Calculated properties

Q: What does CCSD(T)//PBE0-D3(BJ) give for the gas-phase reaction Pt(CO)3(NMe3) → Pt(CO)3 + NMe3 (remark: not checked against measurements)?
A: The bond dissociation enthalpy (BDE) at 298 K is 32.6 kJ mol⁻¹.